- W2Be2C3 (P63/mmc), temperature: 300: Boltzmann equation in the hybrid HSE06 average phonon linewidth-to-frequency ratio at 300 K from the Boltzmann transport equation with HSE06 0.23 %, proportion of lattice thermal conductivity due to interband phonon tunnelling at 300 K (Boltzmann transport, HSE06) 0.09 %
- Al2BiSb (I-42d): r2SCAN+rVV10 G 29 GPa, Young's modulus of elasticity 74 GPa
- KBa3Hf2Nb2O12(001) surface (P4/mmm): r2SCAN+rVV10 specific surface energy 1.19 J/m2
- AgTe2 (P-3m1): r2SCAN, from the Fermi surface average plasma frequency 6.88 eV